First-principles data

formula; symmetry; system; functional; remark; electron effective mass [m_e]
Pb2YNbO6; C2/m; -; mBJ; -; 1.00
Sr3As2O4Te2; R-3m; -; rVV10; doubtful; 0.47
SnC2N2S2; P-1; -; HLE16; doubtful; 2.02
Ga2SeTe2; Imm2; +2.25% axial strain along [100] at fixed cross-section; DFT-HSE06; -; 0.16
LaSnSbO6; P-31m; -; DFT-r2SCAN; -; 0.57
V2O5; Pbam; on the lattice of Ta2O5; DFT-PBEsol; -; 0.75
RuO4; C2/c; at 1 gigapascals; TASK; -; 2.73
C11H17NO3; P1; -; HISS; doubtful; 3.59
cubic SrSnO3; Pm-3m; +3% (111) biaxial strain, out-of-plane dimension fixed; HSE03; -; 0.20
MgZrCoIn; F-43m; -; rev-vdW-DF2+SOC; -; 1.23
NaS; Cmce; [100], [010] shear strain component = +1.5%; DFT-r2SCAN; doubtful: it relaxed to a cell whose proportions differ from the given one's by over 8%; 0.64
anorpiment (As2S3); P-1; at 2 GPa; PBEsol+D3(BJ); -; 0.40
Se; C2/c; ε_biax = +0.5% in the (001) plane; r2SCAN+D3(BJ); -; 0.77
HP1-SiS2; -; -; r2SCAN+rVV10; -; 0.65
CaCdMo2O8; I-4; -; DFT-HSE06; -; 1.22
Mg4Sn3S7; Imm2; -; DFT-r2SCAN; -; 0.55
CO2; P4_2/mnm; -; DFT (LDA); doubtful: the pseudopotential, basis or grid may have caused an error; 2.73
Sn4SiS4Se6; P3m1; -; DFT-r2SCAN; -; 0.55
beta-acetonitrile (C2H3N); -; at 4 gigapascals; HSE06+D3; -; 0.93
GeBr4; C2/c; at 8 gigapascals; DFT-r2SCAN; -; 1.02
rocksaline MgWN2; -; +2% (0001) biaxial strain, out-of-plane dimension fixed; DFT-HSE06; doubtful: two programs disagree under PBEsol; 0.40
ordered CsAl0.5In0.5C2O6; P-1; -; DFT-HSE06; doubtful; 1.03
ordered RbTe0.5Se0.5S2; P1; -; DFT-PBEsol; -; 0.87
Nb2Co2SiGe; P-4m2; -; DFT-HSE06; doubtful; 1.35
MgIn2SiO6; R-3; -; DFT-HSE06; -; 0.32
C2H12Ga2N2; P2_1/c; at 4 gigapascals; vdW-DF-C09; -; 1.40
Ga4AlBN6; R3; -; DFT-HSE06; -; 0.28
Ga2TeSe4; I4/m; -1% uniaxial strain along [001]; DFT-HSE06; -; 0.26
Cd2ZnSSe2; Cmc2_1; -1.2% uniaxial deformation along [100]; DFT-PBEsol; -; 0.09
InAl5As3P3; P3m1; -2.25% axial strain along [11-20] at fixed cross-section; GLLB-SC; doubtful; 0.34
ordered Al0.75In0.25PS3Se; P1; -; DFT-r2SCAN; -; 0.86
Sn3S2Se4; P3m1; -; rev-vdW-DF2; -; 0.30